First-principles data

crystal, space group, case, theory, computed Eg^dir [eV]
Sc2LaAlO6 (scandium lanthanum aluminum oxide), R3, under 12 GPa, DFT-LDA, 4.206